Calculated properties

With r2SCAN, we obtain for hexagonal Pd2Ge (P-62m) a planar-surface αs of 43 %, a negative of the ratio of the real to the imaginary part of the permittivity at 633 nm of 0.00, a power reflection coefficient at 633 nm of 54 %, a visible light transmission (VLT) at 10 nm film thickness of 18 %, a difference in %R between polarizations (λ = 633 nm) of 1 points and a median-to-maximum ratio of the plasma frequencies along the three principal axes of 0.83.
Calculations on orthorhombic SrPdIn₂ (Cmcm, orthorhombic) with r2SCAN yield a formation energy of -0.70 eV/atom.
With r2SCAN, we obtain for cubic YB₆ (Pm3̄m, cubic) a ρ of 3.73 g/cm³, a ΔE vs. competing phases of 15 meV atom⁻¹ and a DOS(EF) of 0.11 per eV per atom. When YB6 (Pm-3m) is measured, the density is 3.72 g/cm³ (288 K).
With r2SCAN+rVV10, we obtain for orthorhombic Na₃PO₄ (Pmn2₁, orthorhombic) (remark: without LO-TO splitting) a maximum zone-center phonon frequency (no LO-TO splitting) of 1044 cm^-1.
With r2SCAN, we obtain for rhombohedral Li₅Nb₅W₃O₂₄ (R3, rhombohedral) a formation energy of -2.62 eV/atom.
With PBEsol, we obtain for cubic Cu₂ZnGa (Fm3̄m, cubic) a calculated energy gap of 0.00 eV.
Calculations on PdBe2 (I4/mmm) with r2SCAN yield a ρ of 6.70 g/cm³, a ΔE vs. competing phases of 95 meV atom⁻¹, an E_coh per atom of 4.25 eV/atom and a DOS(EF) of 0.31 per eV per atom.
Calculations on hexagonal BaPtZn₄ (P6̄m2, hexagonal) with r2SCAN+rVV10 yield a planar-surface αs of 29 %, a negative of the ratio of the real to the imaginary part of the permittivity at 633 nm of 0.85, a power reflection coefficient at 633 nm of 70 %, a visible light transmission (VLT) at 10 nm film thickness of 34 %, a difference in %R between polarizations (λ = 633 nm) of 13 points and a median-to-maximum ratio of the plasma frequencies along the three principal axes of 0.68.